Computed values

We ran GGA-PBE on the (010) surface of Ta3CN2 [Amm2] (13.8 Å film) and found that its work function Φ is 4.42 eV.
When the (010) surface of Be3ZnSTeSe2 [Cm] (7.6 Å film) is calculated with LDA, the ionisation energy is 6.28 eV.
We ran GGA-PBE on a slab cut parallel to the (0001) plane of SiO2 (silicon(IV) oxide) (film thickness ~7 Å) and found that its ionisation energy is 8.42 eV.
When the (11-20) surface plane of MoIr [No. 187] (t_film = 8.3 Å) is calculated with SCAN (remark: doubtful: it includes the strain energy of another functional's geometry), the γ_surf is 3.18 J/m^2.
When the (010) surface plane of Ga2Al3P2As3 [No. 8] (t_film = 5.9 Å) is calculated with PBE+D3 (remark: doubtful: it includes the strain energy of another functional's geometry), the γ_surf is 0.95 J/m^2.
When the (10-10) surface plane of CsTlI2 [No. 164] (t_film = 9.0 Å) is calculated with HSE06@PBE, the calculated band gap Eg is 3.73 eV.
We ran LDA on the (110) surface plane of CsKSiF6 [No. 216] (t_film = 12.1 Å) and found that its electron affinity (EA) is 1.22 eV.
We ran GGA-PBE on RuRhGa2 [No. 225] (remark: doubtful: it includes the strain energy of another functional's geometry) and found that its E_f is -0.47 eV atom⁻¹.
When neutral antisite Ir on the Ge sublattice in ordered IrSi0.25Ge0.75 [No. 146] (calculated in a cell of 32 atoms) is calculated with r²SCAN, the average nearest-neighbor outward relaxation at the defect site is -0.025 Å and the max. displacement of host atoms is 0.600 Å.
When undoped NaSbO3 (ilmenite, R-3) is measured, the band gap is 3.6 eV. When a neutral Sb vacancy in NaSbO3 [Fd-3m] (40-atom cell) is calculated with RPBE, the calculated largest gap near EF is 0.651 eV and the calculated energy of the lowest unoccupied state relative to the highest occupied state is 0.237 eV.
When In2Ga2AlAs5 [No. 160] is calculated with PET-OMAD-S (machine-learned potential), the lowest Γ-point phonon frequency excluding acoustic modes (imaginary reported as negative) is 33.25 cm-1.
We ran GGA-PBE on the (100) surface plane of YNbO4 (yttrium orthoniobate) [No. 4] (t_film = 10.2 Å) (remark: doubtful: it includes the strain energy of another functional's geometry) and found that its γ_surf is 0.92 J/m^2.
When ordered ZnTe0.5S0.5 [No. 115] is calculated with GGA-PBEsol, the mass density is 5.162 g cm⁻³, the mean nearest-neighbour distance is 2.428 Å, the mean bond length at the Te site for 4-fold coordination is 2.584 Å and the mean bond length at the S site for 4-fold coordination is 2.376 Å.
We ran LDA on the (11-20) surface of Ni2SbAs [P-6m2] (11.3 Å film) and found that its DOS near EF (about ±0.2 eV) is 0.594 states/eV per atom.
When the (001) surface plane of B1 silver monochloride (t_film = 16.3 Å) is calculated with TPSS (remark: doubtful: it includes the strain energy of another functional's geometry), the γ_surf is 0.10 J/m^2.
When Cd (phase not stated) is measured, the mean surface energy is 0.67 J/m² (573 K). We ran MACE-MPA-0 (machine-learned potential) on the (0001) surface plane of hcp elemental cadmium [No. 194] (t_film = 11.3 Å) and found that its γ_surf is 0.21 J/m^2.